Calculated properties

## hydrogen-terminated silicon (100)-(2×1) with one hydrogen atom at each end of every dimer, band of the Si-H stretch of SiH bonded to three Si (the 3rd highest in wavenumber of 3 such; one mode per cell) at the reacting site after the step Si-H* + Ir(acac)3 → Si-Ir(acac)2* + Hacac, cell area 1.2 nm²
r2SCAN+rVV10 results
remark: not checked against measurements; the product may have lower forms
infrared intensity per cell for polarization perpendicular to the surface: 12 km/mol

## rock-salt-structured ZnO with Zn-site Be substitution (4 in 16 f.u.), single stress-free SQS cell, P1, axes apc ≤ bpc ≤ cpc
LDA results
remark: the same calculation in PBEsol on the r2SCAN+rVV10 structure missed its lab check; the rock-salt cell is probably only metastable; the rock-salt cell is far from its ideal form; functionals give different forms of the rock-salt cell
ion-clamped dielectric constant in the a direction: 4.48
high-frequency dielectric constant along b: 4.44
electronic (ion-clamped) permittivity along c: 4.42

## Te-doped GaP (F-43m, 3.9×10²⁰ cm⁻³, 1.56% of P sites substituted), neutral dopants in a periodic supercell, undoped r2SCAN lattice parameters, without SOC
LAK on r2SCAN geometries results
remark: the same calculation in HSE06 missed its lab check; the sampled k-points may miss some valleys
Drude effective mass of the pure host with as many conduction electrons on a homogeneous positive background: 0.401 m_e
unscreened ħω_p (undoped host, same electron count, jellium background): 1.15 eV

## amorphous GaZnO_x (Ga/Zn = 1/2), O atom (neighbours Ga at 1.80 Å (which has 4 O), Zn at 1.91 Å (4 O), Zn at 1.92 Å (4 O)), quenched, defect-free, sample ID 5, 1 eV broadening applied, energy calibrant: measured ZnO peak
LAK with a full core hole on r2SCAN geometries results
remark: not checked against measurements; a learned potential made the glass
cross section at the 1st of 2 maxima in the O K-edge NEXAFS spectrum: 0.74 Mb
σ_abs at O K-edge peak 2 of 2: 0.91 Mb

## intermediate in the aqueous cleavage of the Ga-O bond of Ga(OH)2(H2O)-OIn(OH)2(H2O) (a cluster model of an oxide of In, Ga, Zn or Sn, such as IGZO or ITO) by oxalic acid, 3 further explicit waters, etchant at 1 mol/L, a path on which the metal first binds the new group; at this point: with the bond whole and a new group other than water on the metal
ωB97M-V/SMD//B3LYP-D4 results
Ga-O Wiberg bond order (bond to the leaving group): 0.43
intrinsic atomic orbital partial charge on the central gallium atom: 1.32 e
IAO partial charge of the leaving oxygen atom: -0.83 e

## amorphous HfO2 with 6.7 F per nm², ligand transfer F* + SiCl(CH3)3 → Cl* + SiF(CH3)3, which hands Cl to a top Hf atom (originally bonded to 5 F and 1 O), 1.19 nm² cell
r2SCAN+rVV10 results
remark: not checked against measurements; one patch of a glass that a learned potential made; the surface is metastable, as it has a lower form
adsorption energy before reaction (negative if bound): -0.90 eV
energy of the separated products relative to the separated reactants: -0.15 eV
ΔE from separated reactants to adsorbed products, prior to desorption: -0.83 eV
desorption energy (E_des) of the gas-phase product: 0.68 eV

## divanadium nitride (space group No. 162), Bi replacing N (Bi(N)), lowest-energy inequivalent site
r²SCAN results
q_Bader(Bi): -1.05 e
Bi magnetic moment: 0 μB
relaxation volume: 21.8 Å³
shortest bismuth-vanadium distance: 2.39 Å

## nickel monoaluminide (space group No. 221), He at an interstitial site (He(i)), most stable position, referenced to gas-phase He
PBEsol on rescaled r2SCAN geometries results
remark: not checked against measurements
energy of solution ΔE_sol (ZPE not included): 4.66 eV
ZPE-corrected solution energy (ZPE from r2SCAN): 4.74 eV

## amorphous InGaO_x (In/Ga = 1/5), In atom (bonded to 6 O; 2.59 Å from the defect) at interstitial H (charge +1; as a hydroxyl; nearest metals Ga at 2.5 Å, In at 2.6 Å, Ga at 2.6 Å, Ga at 2.7 Å and In at 2.8 Å)
r²SCAN results
remark: not checked against measurements; a learned potential made the glass; without the cell's charged background, about 0.2 eV higher per unit of positive charge; with the core hole its sign may differ
In 1s binding energy shift without final-state effects, relative to the In average in the defect-free film: 0.52 eV
change in the atom's initial-state In 1s binding energy on introducing the defect: 0.48 eV

## a Si dangling bond (backed by three Si) near the interface of HfO2 on Si(001), 0.7 Å into the Si from interface 2, the lower (001) face of Si against HfO2, total charge -1, reaction: Si-H + H in a bond of the channel → bare Si + H2
r²SCAN results
remark: one path at one site in one model; only one step of a longer route, starting from an intermediate; the same calculation in HSE06 missed its lab check
energy of the initial state relative to the neutral dangling bond alone, H2 in the gas and an electron at the conduction edge of Si: -0.74 eV
energy of the transition state relative to the neutral dangling bond alone, H2 in the gas and an electron at the conduction edge of Si: 0.19 eV

## reaction Ni(CO)4(g) → Ni(s) + 2 C(s) + 2 CO2(g)
r2SCAN+rVV10//rev-vdW-DF2 results
remark: this method missed its lab check, putting depositions too far uphill
ΔE_rxn (electronic): -2.35 eV
reaction Gibbs energy at 200 °C with all gaseous species at partial pressures of 1 bar: -2.49 eV
reaction Gibbs energy at 300 °C with all gaseous species at partial pressures of 1 bar: -2.53 eV
reaction Gibbs energy at 400 °C with all gaseous species at partial pressures of 1 bar: -2.57 eV

## a-HfO2/a-SiO2 stack, O atom (bonded to 1 H at 0.98 Å, 1 Si at 1.66 Å and 1 Hf at 2.35 Å; bonded to the added H; 0.7 Å into the amorphous SiO2 from the interface) at interstitial H (charge +1; 0.9 Å into the amorphous SiO2 from the interface) in a stack
PBEsol ΔSCF on HSE06 geometries results
remark: atoms' shifts narrowly missed their lab check; one small model of the interface
O 1s binding energy shift with respect to the same atom without the defect: 2.77 eV
contribution of initial-state effects to the oxygen 1s XPS shift compared with the same atom without the defect: 2.14 eV
core-hole screening contribution to the O 1s shift with respect to the same atom in the absence of the defect: 0.63 eV

## SiCl4 on Si-terminated TaSi2(10-12) with 6.5 preadsorbed CH3O per nm², surface cell area 1.53 nm²
optB88-vdW//rev-vdW-DF2 results
remark: the same calculation in rev-vdW-DF2 missed its lab check on clean surfaces
chemisorption or physisorption energy (negative if bound): -0.44 eV
ΔE_ads relative to the clean surface (positive = weaker adsorption): 0.08 eV

## BN (space group F-43m), Mg on B's site next to a vacancy of B, charge -1, spin 1/2, about C1 symmetry, nucleus: N with 4 B at 1.55 to 1.58 Å, 2.42 Å from the atom with the most spin
DD-PBE0 on HSE06 geometries results
remark: the ground state is unsure
isotropic ¹⁴N hfcc: 6.62 MHz
¹⁴N anisotropic hyperfine constant b (A∥ = a + 2b): 2.41 MHz
¹⁴N nuclear quadrupole coupling constant: 0.17 MHz
∫(ρ↑ − ρ↓) dV over the atom's Voronoi cell: 0.037 electrons

## β-Si3N4 (space group P63/m), P on Si's site next to P on Si's site, net spin 0 μB at charge 0 and 1 μB at charge -1
DD-r2SCAN results
remark: it has rearranged away from the named sites; one charge is never the lowest (negative U); from an extrapolated curve; such values missed their lab check
E(q = -1, Req of q = 0) − E(q = -1, Req of q = -1): 1.81 eV
Huang–Rhys factor in charge state -1, starting from the geometry of charge state 0: 44

## O2 adsorbed on TiN(111), with a full layer of F in the places of the next N, coverage 1.08 per nm², intact
r2SCAN+rVV10 results
remark: an idealized termination; a bond of the surface opens
Q_Bader(adsorbate), net: -1.21 e
Φ(with adsorbate) − Φ(without adsorbate): 0.82 eV
size of the Hirshfeld-partitioned spin moment on the adsorbed species: 0.00 μB